non-crystalline InGaZnO4 formed by cooling at 270 kelvin per picosecond, O atom (bonded to 1 In and 3 Zn; 2.73 Å from the defect) at an O vacancy holding one H (charge +1; as H on metal; the missing O was bonded to 1 In and 3 Zn; nearest metals Zn at 1.9 Å, Zn at 1.9 Å, Zn at 2.3 Å, In at 2.4 Å and Ga at 3.6 Å) | r²SCAN (remark: not checked against measurements; a learned potential made the glass; without the cell's charged background, about 0.2 eV higher per unit of positive charge; with the core hole its sign may differ) | initial-state ΔBE(O 1s) vs. the O mean in the defect-free film: 0.74 eV | initial-state O 1s core-level shift (CLS) from the same atom's binding energy in the pristine structure: 0.51 eV